DFT results

rev-vdW-DF2 gives Al in place of one Cu atom 1.2 Å below the Cu(110) surface an Al z-coordinate relative to the top atoms of the clean slab (positive towards vacuum) of -1.04 Å, a deviation of the aluminum atom from the regular lattice position of 0.12 Å, a shortest d(Al–Cu) of 2.50 Å, a Bader charge of the aluminum atom of 1.50 e and a maximum displacement of the host atoms of 0.06 Å.
rev-vdW-DF2 gives Al in place of one Ni atom 4.4 Å below the Ni-terminated δ-Ni2Si(100) surface (axes b < a < c) an Al z-coordinate relative to the top atoms of the clean slab (positive towards vacuum) of -4.31 Å, a deviation of the aluminum atom from the regular lattice position of 0.27 Å, a shortest d(Al–Ni) of 2.41 Å, a shortest d(Al–Si) of 2.55 Å, a Bader charge of the aluminum atom of 1.97 e and a maximum displacement of the host atoms of 0.21 Å.
rev-vdW-DF2 predicts that substitutional Al at the Ni site 0.3 Å below the Ni/Si-terminated NiSi(111) surface (b < a < c setting) has an Al z-coordinate relative to the top atoms of the clean slab (positive towards vacuum) of 0.29 Å, a deviation of the aluminum atom from the regular lattice position of 0.64 Å, a shortest d(Al–Si) of 2.46 Å, a shortest d(Al–Ni) of 2.65 Å, a Bader charge of the aluminum atom of 1.39 e and a maximum displacement of the host atoms of 0.45 Å.
rev-vdW-DF2 predicts that Al in place of one Si atom in the top plane of the Co/Si-terminated CoSi2(110) surface has an Al z-coordinate relative to the top atoms of the clean slab (positive towards vacuum) of 0.05 Å, a deviation of the aluminum atom from the regular lattice position of 0.09 Å, a shortest d(Al–Co) of 2.39 Å, a shortest d(Al–Si) of 2.65 Å, a Bader charge of the aluminum atom of 1.50 e and a maximum displacement of the host atoms of 0.11 Å.
rev-vdW-DF2 predicts that Al in place of one Mo atom 2.3 Å below the stepped Mo(321) surface has an Al z-coordinate relative to the top atoms of the clean slab (positive towards vacuum) of -2.36 Å, a deviation of the aluminum atom from the regular lattice position of 0.04 Å, a shortest d(Al–Mo) of 2.69 Å, a Bader charge of the aluminum atom of 1.21 e and a maximum displacement of the host atoms of 0.19 Å.